| Compound | Space group | Functional | Shear modulus (VRH average) [GPa] | Hill Young's modulus EH [GPa] | Highest Γ-point phonon frequency of the simulation cell [cm-1] | Alloy formation enthalpy from the Ibam parent compounds ZnSiO₃ and MgSiO₃ [meV/atom] | νH | Polycrystalline longitudinal sound velocity [km s⁻¹] |
|---|---|---|---|---|---|---|---|---|
| ZnMg₃Si₄O₁₂ | C2, monoclinic | SevenNet-0 (machine-learned potential) | 31.74 | 85.79 | 1072 | -1.211 | 0.351 | 7.364 |